First-principles data

| Compound | Space group | Case | Theory | Remark | Result |
|---|---|---|---|---|---|
| RhTeBr | C2/m, monoclinic | isolated sheet, 3 layers thick | HSE06+D3 | - | calculated smallest valence-to-conduction band gap at the same k-point 1.749 eV |
| SnGa4Pt3Sr2 | P-4m2, tetragonal | point defect V_Ga^{0} (site 1 of 3), simulation box of 30 atoms | r2SCAN+D3(BJ)-ATM | - | DOS within ~0.4 eV of EF 0.413 states/eV per atom |
| antifluorite CoLi6O4 | - | point defect S_O, substitution level 1/16 | DD-RSH-CAM | - | calculated largest eigenvalue gap in the neighborhood of the Fermi level 6.013 eV; calculated energy gap between occupied and unoccupied states 6.013 eV; cell spin magnetic moment 12 μB; maximum site-projected spin moment 2.723 μB |
| Hf2GeSb | P63/mmc, hexagonal | point defect Ge_Hf^{0}, 32 atoms per supercell, pure elements as reference | TM | doubtful: it includes the strain energy of another functional's geometry | defect formation energy 3.08 eV |
| GaCoRuGe | F-43m, cubic | point defect Sn_Ga, substitution level 1/8 | HSE06 hybrid DFT | doubtful | substitution energy 1.88 eV |
| PtBaTe | Cmcm, orthorhombic | - | HSE06 hybrid DFT | - | average volume per atom 28.9 A^3/atom |
| Zr4N3 | I4/mmm | (100) surface, 4.5 Å film | PET-OMat-S (machine-learned potential) | - | E_surf 1.44 J m-2 |
| SnLiS2 | R-3m, rhombohedral | point defect Li_i^{0}, 28 atoms per supercell, pure elements as reference | DFT (PBEsol) | - | defect formation energy -0.91 eV |
| Cr2Y2CSi2 | C2/m, monoclinic | (1 0 0) surface plane, 4.3 Å thick film | r2SCAN+rVV10 | - | DOS within ~0.2 eV of EF 0.463 states/eV per atom; degree of spin polarisation around EF 48.67 %; maximum site-projected spin moment 2.938 μB |
| VNb4C2N3 | Amm2, orthorhombic | point defect Vac_V^{0}, 50 atoms per supercell, pure elements as reference | r2SCAN+SOC | doubtful: it includes the strain energy of another functional's geometry | defect formation energy 4.56 eV |
| Sn4Ir4Ca3 | I-43m, cubic | (0 0 1) surface plane, 8.0 Å thick film | r2SCAN meta-GGA | - | mean NN distance 2.747 Å; film thickness (nucleus to nucleus) 7.311 Å; shortest interatomic contact 2.525 Å |
| GaNiRuMg | F-43m, cubic | (1 1 0) surface plane, 4.2 Å thick film | r2SCAN+rVV10 | - | DOS within ~0.2 eV of EF 1.161 states/eV per atom |
| AuBa2P | R3m, rhombohedral | point defect Si_P, substitution level 1/7 | DFT (PBEsol) | doubtful | calculated largest eigenvalue gap in the neighborhood of the Fermi level 0.317 eV |
| Au3BaGe | C2/m, monoclinic | point defect Sb_Ge, substitution level 1/6 | DFT-LDA | - | DOS within ~0.4 eV of EF 0.387 states/eV per atom |
| In4Au8Zr5Hf3 | Amm2, orthorhombic | - | DFT (PBEsol) | - | average volume per atom 19.7 A^3/atom |
| SnInSrH | P3m1, trigonal | - | SCAN+rVV10 | - | average volume per atom 24.1 A^3/atom |
| Mn4Rh3AuSb4 | P-43m | - | DFT (PBEsol) | - | calculated band gap 0.00 eV |
| MnW4 | I4/m, tetragonal | - | r2SCAN+rVV10 | - | total magnetic moment per atom 0.40 μB/atom |
| NiPt4Co2Fe3 | Pmm2, orthorhombic | (1 1 0) surface plane, 8.6 Å thick film | DFT (PBEsol) | - | vacuum work function 5.22 eV |
| VTi5C3 | Cmmm, orthorhombic | - | r2SCAN+SOC | - | DOS within ~0.4 eV of EF 0.592 states/eV per atom |
| Fe4Mn3 | R3, rhombohedral | point defect Al_Fe (site 2 of 2), substitution level 1/20 | DFT (PBEsol) | doubtful | DOS within ~0.4 eV of EF 1.318 states/eV per atom; degree of spin polarisation around EF 34.67 %; cell spin magnetic moment 47.96 μB; maximum site-projected spin moment 2.150 μB |
| Bi2Ni3Te2 | - | slab cut parallel to the (001) plane, ~12 Å thick, indexed on the ordered crystal's axes | DFT (PBEsol) | - | DOS within ~0.2 eV of EF 0.622 states/eV per atom |
| Heusler Co2MnSi | - | point defect Ga_Si, substitution level 1/8 | r2SCAN meta-GGA | - | DOS within ~0.4 eV of EF 0.337 states/eV per atom; degree of spin polarisation around EF 77.14 %; cell spin magnetic moment 39 μB; maximum site-projected spin moment 3.150 μB |
| Fe8N | - | (101) film, about 8 Å thick, with Mn for the outermost Fe | HSE06 hybrid DFT | - | total magnetic moment per atom 2.67 μB/atom |
| SnTiS3Se | Pm, monoclinic | - | DFT-LDA | - | calculated band gap 0.24 eV |
| SnPtMg2 | P63/mmc, hexagonal | (0001) surface plane, 4.2 Å thick film | mTASK | doubtful | vacuum work function 1.84 eV |
| rhombohedral perovskite CuLaO3 | - | point defect Sb_Cu, substitution level 1/8 | mBEEF | doubtful: it includes the strain energy of another functional's geometry | substitution energy -3.68 eV |
| GaAlSeS | P3m1 | sheet, 2 layers | vdW-DF3-opt1 | doubtful | electron affinity χ 3.64 eV |
| Au8Rh | I4/mmm, tetragonal | (1 0 0) surface plane, 8.6 Å thick film | vdW-DF3-opt1 | doubtful: it includes the strain energy of another functional's geometry | E_surf 1.41 J m-2 |
| Ir4Ca3Si4 | I-42m, tetragonal | - | optB88-vdW | - | DOS within ~0.4 eV of EF 0.389 states/eV per atom |
| stannite InMn2CuSe4 | - | point defect Mn_i^{0}, 32 atoms per supercell, pure elements as reference | HSE06 hybrid DFT | doubtful: it includes the strain energy of another functional's geometry | defect formation energy 1.38 eV |
| NbTa2N3 | P63/mmc, hexagonal | point defect Ti_Ta, substitution level 1/16 | r2SCAN meta-GGA | - | lattice parameter a 2.912 Å; lattice constant c 17.55 Å; mean dopant–neighbour distance over the 6 closest atoms 2.195 Å; per-atom volume change ΔV/V0 -0.347 % |